DFT results

At the DFT (r2SCAN) level, Ti substituting for Al at the Σ5 (310)[001] symmetric tilt grain boundary in IrAl with the CsCl structure (solute on the Al site 2.0 Å away from the interface plane, boundary area of 0.85 nm² per solute atom) (remark: not checked against measurements) shows an energy change on moving the solute from a substitutional site in bulk IrAl to the segregation site of -0.53 eV. According to RPBE, P substituting for Al at the metastable form of the coincidence interface of IrAl(110) with O-terminated α-quartz SiO2(0001) (one solute atom per 1.27 nm², with SiO2 strained 1.4% and -0.6% to fit a 10:6 surface-cell match at 0° rotation) (remark: not checked against measurements; an idealized interface, with no sites tried inside the SiO2; the partner has distorted; the clean interface may be only metastable) has a min E_seg vs. substitutional solute in bulk IrAl (E_seg < 0: segregation favored) of -2.46 eV.